Zr2Ni9Sn (space group P4/mmm), 119Sn Mössbauer spectrum | r2SCAN | δ(Sn) relative to CaSnO₃ or SnO₂: 1.37 mm/s | Sn quadrupole splitting: -0.07 mm/s | zz component of the Sn electric-field-gradient tensor in its principal axis system: 0.82 ×10²¹ V/m² | tin electric field gradient (EFG) asymmetry parameter: 0.00
SrLaPd₄Sn₂ (space group P6̄m2, No. 187), 119Sn Mössbauer parameters | r2SCAN | δ(Sn) relative to CaSnO₃ or SnO₂: 1.63 mm/s | Sn quadrupole splitting: -1.14 mm/s | zz component of the Sn electric-field-gradient tensor in its principal axis system: 13.8 ×10²¹ V/m² | tin electric field gradient (EFG) asymmetry parameter: 0.00